amorphous InGaZnO4 of low density (5.24 g/cm³), Zn atom (bonded to 4 O at 1.90 to 2.02 Å), defect-free, quenched sample 5
functional: HSE06 on r2SCAN geometries
remark: such values missed their lab check; a learned potential made the glass
QCC C_Q for Zn-67: -18.0 MHz